First-principles data

Q: What does r²SCAN give for Sc3Ir7P4 [C2/m]?
A: The absorption cross section per unit volume of a small sphere in water from 400 to 700 nm is 10 μm²/μm³ and the absorption cross section per unit volume of a small sphere in water from 700 to 1350 nm is 4.1 μm²/μm³.

Task: estimate the r²SCAN result for SrRhZn4 [Pmma].
Answer: absorption cross section per unit volume of a small sphere in water from 400 to 700 nm 24 μm²/μm³ and absorption cross section per unit volume of a small sphere in water from 700 to 1350 nm 4.8 μm²/μm³

Q: What does r²SCAN give for SrTaTeO6 [P-31c]?
A: The absorption cross section per unit volume of a small sphere in water from 400 to 700 nm is 9.4 μm²/μm³ and the absorption cross section per unit volume of a small sphere in water from 700 to 1350 nm is 0.32 μm²/μm³.

Q: What does r²SCAN give for MgTiPdZn [F-43m]?
A: The absorption cross section per unit volume of a small sphere in water from 400 to 700 nm is 19 μm²/μm³ and the absorption cross section per unit volume of a small sphere in water from 700 to 1350 nm is 5.5 μm²/μm³.

Task: estimate the r2SCAN+rVV10 result for La6Ir2TeSe3 [C2/m].
Answer: absorption cross section per unit volume of a small sphere in water from 400 to 700 nm 7.6 μm²/μm³ and absorption cross section per unit volume of a small sphere in water from 700 to 1350 nm 11 μm²/μm³

Q: What does r²SCAN give for TiNi10B3 [Fm-3m]?
A: The absorption cross section per unit volume of a small sphere in water from 400 to 700 nm is 14 μm²/μm³ and the absorption cross section per unit volume of a small sphere in water from 700 to 1350 nm is 4.2 μm²/μm³.

Q: What does r²SCAN give for LaAuGa [Imm2]?
A: The absorption cross section per unit volume of a small sphere in water from 400 to 700 nm is 17 μm²/μm³ and the absorption cross section per unit volume of a small sphere in water from 700 to 1350 nm is 5.1 μm²/μm³.

Q: What does r²SCAN give for Ca4PdAu3 [I4/mmm]?
A: The absorption cross section per unit volume of a small sphere in water from 400 to 700 nm is 38 μm²/μm³ and the absorption cross section per unit volume of a small sphere in water from 700 to 1350 nm is 7.0 μm²/μm³.

Q: What does r²SCAN give for LaPd3Pt2 [P6/mmm]?
A: The absorption cross section per unit volume of a small sphere in water from 400 to 700 nm is 14 μm²/μm³ and the absorption cross section per unit volume of a small sphere in water from 700 to 1350 nm is 3.6 μm²/μm³.

Q: What does r²SCAN give for Pd8InBi2 [Immm]?
A: The absorption cross section per unit volume of a small sphere in water from 400 to 700 nm is 20 μm²/μm³ and the absorption cross section per unit volume of a small sphere in water from 700 to 1350 nm is 4.4 μm²/μm³.

Task: estimate the r²SCAN result for Au3Cd [Pm-3m].
Answer: absorption cross section per unit volume of a small sphere in water from 400 to 700 nm 27 μm²/μm³ and absorption cross section per unit volume of a small sphere in water from 700 to 1350 nm 0.86 μm²/μm³

Task: estimate the r2SCAN+rVV10 result for Y8GeTe4Se3 [R-3m].
Answer: absorption cross section per unit volume of a small sphere in water from 400 to 700 nm 21 μm²/μm³ and absorption cross section per unit volume of a small sphere in water from 700 to 1350 nm 14 μm²/μm³